First-principles data

At the DD-PBE0 on HSE06 geometries level, the Y-Ta pair (Y_Hf–Ta_Hf) in ferroelectric orthorhombic hafnia (charge -1, spin 1/2, about C1 symmetry, nucleus: Ta with 7 O at 1.95 to 2.29 Å, part of the defect and with the most spin) (remark: transition-metal guests' couplings missed their lab check; much of the isotropic part may be the PAW potential's error; the PAW potential made test molecules' isotropic parts too large; the electron may be partly the host's own; the orbital term is left out, and may be large; the isotropic part lacks core polarization) shows an isotropic ¹⁸¹Ta hyperfine coupling a of -551 MHz.